| Crystal | System | Theory | Remark | Result |
|---|---|---|---|---|
| Mo in place of one Si atom 5.0 Å below the Ni/Si-terminated NiSi(010) surface | axes b < a < c | BEEF-vdW on rescaled rev-vdW-DF2 geometries | the same calculation in rev-vdW-DF2 missed its lab check on pure metals | reaction energy ΔE for host + Mo(s) → Mo-substituted host + Si(s) 2.79 eV |
| one iridium atom incorporated in MnP-type RhSi at the rhodium lattice site 0.8 Å below the (011) surface terminated by silicon | axes b < a < c | r²SCAN+rVV10 on rescaled rev-vdW-DF2 geometries | the same calculation in rev-vdW-DF2 missed its lab check on pure metals | reaction energy ΔE for host + Ir(s) → Ir-substituted host + Rh(s) 0.21 eV; segregation energy ΔE_seg referenced to a like site 3.3 Å beneath the surface (negative values favour this site) 0.01 eV |
| Mg on Ti's site in amorphous Ti47N33O20 | mean over sites | RPBE on r²SCAN geometries | not checked against measurements; a learned potential made the glass | formation energy of the substitutional atom, bulk Mg and Ti references 1.43 eV |
| single Hf-for-Ni substitution in the top atomic plane of a ferromagnetic Ni(111) slab | - | rev-vdW-DF2 | this method missed its lab check on pure metals | E_sub (Hf from Hf(s), Ni to FM Ni(s)) -1.63 eV; segregation energy ΔE_seg referenced to a like site 4.0 Å beneath the surface (negative values favour this site) -0.42 eV |
| Zn in place of one Ti atom 4.2 Å below the Si-terminated C49-TiSi2(021) surface | axes a < c < b | r²SCAN+rVV10 on rescaled rev-vdW-DF2 geometries | the same calculation in rev-vdW-DF2 missed its lab check on pure metals; the real surface would probably be partly covered by its own adatoms | reaction energy ΔE for host + Zn(s) → Zn-substituted host + Ti(s) 4.29 eV |
| Re_W in a-W50Si20N30 | mean over sites | RPBE on r²SCAN geometries | not checked against measurements; a learned potential made the glass | formation energy of the substitutional atom, bulk Re and W references 0.38 eV |
| one Sb atom filling a single Si vacancy 5.0 Å beneath the Si/Ti-terminated (210) facet of TiSi | axes b < c < a | r²SCAN+rVV10 on rescaled rev-vdW-DF2 geometries | the same calculation in rev-vdW-DF2 missed its lab check on pure metals | ΔE_sub (Sb from SbH3(g) − 3/2 H2(g), Si to Si(s)) 0.54 eV |
| Ir_Al in Al3Ta(110) (Al termination, depth 4.0 Å) | - | rev-vdW-DF2 | this method missed its lab check on pure metals | reaction energy ΔE for host + Ir(s) → Ir-substituted host + Al(s) 0.57 eV |
| Nb_Si in PtSi(011) (Si termination, depth 1.9 Å) | axes b < a < c | BEEF-vdW on rescaled rev-vdW-DF2 geometries | the same calculation in rev-vdW-DF2 missed its lab check on pure metals | reaction energy ΔE for host + Nb(s) → Nb-substituted host + Si(s) 1.76 eV; segregation energy ΔE_seg referenced to a like site 5.1 Å beneath the surface (negative values favour this site) -0.11 eV |
| Rh substituting for one Si atom in the top layer of the Co/Si-terminated CoSi(100) surface | - | BEEF-vdW on rescaled rev-vdW-DF2 geometries | the same calculation in rev-vdW-DF2 missed its lab check on pure metals; the clean slab may be magnetic | reaction energy ΔE for host + Rh(s) → Rh-substituted host + Si(s) 1.55 eV |
| Rh_Al point defect in the uppermost plane of the Al-terminated (110) facet of γ-TiAl | indices of the four-atom cell | RPBE on rescaled rev-vdW-DF2 geometries | the same calculation in rev-vdW-DF2 missed its lab check on pure metals | reaction energy ΔE for host + Rh(s) → Rh-substituted host + Al(s) -0.61 eV; segregation energy ΔE_seg referenced to a like site 5.5 Å beneath the surface (negative values favour this site) -0.02 eV |
| Ir substituting for one Mo atom in the first layer of the Mo(100) surface | - | rev-vdW-DF2 | this method missed its lab check on pure metals | reaction energy ΔE for host + Ir(s) → Ir-substituted host + Mo(s) -1.04 eV; segregation energy ΔE_seg referenced to a like site 4.6 Å beneath the surface (negative values favour this site) -1.10 eV |
| palladium replacing one silicon atom 4.5 Å beneath the tetragonal MoSi2(110) surface terminated by molybdenum and silicon | - | RPBE on rescaled rev-vdW-DF2 geometries | the same calculation in rev-vdW-DF2 missed its lab check on pure metals | reaction energy ΔE for host + Pd(s) → Pd-substituted host + Si(s) 2.27 eV |
| Nb in place of one Ru atom 3.0 Å below the Ru(10-10) surface | - | BEEF-vdW on rescaled rev-vdW-DF2 geometries | the same calculation in rev-vdW-DF2 missed its lab check on pure metals | reaction energy ΔE for host + Nb(s) → Nb-substituted host + Ru(s) -0.87 eV; segregation energy ΔE_seg referenced to a like site 4.6 Å beneath the surface (negative values favour this site) -0.25 eV |
| one Zr atom filling a single Al vacancy 2.1 Å beneath the Al/Co-terminated (110) facet of CoAl | - | r²SCAN+rVV10 on rescaled rev-vdW-DF2 geometries | the same calculation in rev-vdW-DF2 missed its lab check on pure metals; the slab may have a lower magnetic state | reaction energy ΔE for host + Zr(s) → Zr-substituted host + Al(s) 0.89 eV; segregation energy ΔE_seg referenced to a like site 4.1 Å beneath the surface (negative values favour this site) -0.33 eV |
| one Sb atom filling a single Al vacancy 2.1 Å beneath the Al/Ru-terminated (110) facet of RuAl | - | RPBE on rescaled rev-vdW-DF2 geometries | the same calculation in rev-vdW-DF2 missed its lab check on pure metals | ΔE_sub (Sb from SbH3(g) − 3/2 H2(g), Al to Al(s)) 0.14 eV; segregation energy ΔE_seg referenced to a like site 4.2 Å beneath the surface (negative values favour this site) 0.03 eV |
| one rhodium atom incorporated on the titanium sublattice of Ti5Si3 at 5.1 Å below the Si/Ti-terminated (0001) face | - | RPBE on rescaled rev-vdW-DF2 geometries | the same calculation in rev-vdW-DF2 missed its lab check on pure metals | reaction energy ΔE for host + Rh(s) → Rh-substituted host + Ti(s) 0.36 eV |
| Ga_Ta in a-Ta75Si25 | mean over sites | r²SCAN | not checked against measurements; a learned potential made the glass | formation energy of the substitutional atom, bulk Ga and Ta references 0.20 eV |
| single H-for-Ni substitution 1.4 Å under the terminating Al plane of NiAl(100) | H sits at the side of the vacancy, whose formation is included | rev-vdW-DF2 | this method missed its lab check on pure metals; the clean slab may be magnetic; metastable, as the impurity lies lower away from the site | E_f(H_Ni) with μ_H = ½ E(H2, g) and μ_Ni from ferromagnetic bulk Ni 1.29 eV |
| single Ir-for-Zr substitution 4.3 Å under the terminating Si plane of ZrSi2(021) | axes c < a < b | BEEF-vdW on rescaled rev-vdW-DF2 geometries | the same calculation in rev-vdW-DF2 missed its lab check on pure metals | reaction energy ΔE for host + Ir(s) → Ir-substituted host + Zr(s) 2.86 eV; segregation energy ΔE_seg referenced to a like site 4.6 Å beneath the surface (negative values favour this site) 0.14 eV |
| Re_W in a-W4N | mean over sites | RPBE on r²SCAN geometries | not checked against measurements; a learned potential made the glass | formation energy of the substitutional atom, bulk Re and W references -0.14 eV |
| single Mg-for-Si substitution 0.4 Å under the terminating Sc plane of ScSi(010) | axes c < a < b | rev-vdW-DF2 | this method missed its lab check on pure metals | reaction energy ΔE for host + Mg(s) → Mg-substituted host + Si(s) 1.78 eV; segregation energy ΔE_seg referenced to a like site 5.4 Å beneath the surface (negative values favour this site) -0.64 eV |
| Pd_Mo in a-MoN | mean over sites | r²SCAN | not checked against measurements; a learned potential made the glass | formation energy of the substitutional atom, bulk Pd and Mo references 1.89 eV |
| Pd-doped stepped Ir(211) (one dopant atom on the Ir site 0.7 Å below the surface) | - | BEEF-vdW on rescaled rev-vdW-DF2 geometries | the same calculation in rev-vdW-DF2 missed its lab check on pure metals | reaction energy ΔE for host + Pd(s) → Pd-substituted host + Ir(s) 0.00 eV; segregation energy ΔE_seg referenced to a like site 4.6 Å beneath the surface (negative values favour this site) -0.51 eV |
| Ta on one Ti site 4.2 Å below the TiN(100) surface | - | rev-vdW-DF2 | this method missed its lab check on pure metals; run without spin, though it may be magnetic | reaction energy ΔE for host + Ta(s) → Ta-substituted host + Ti(s) 1.58 eV |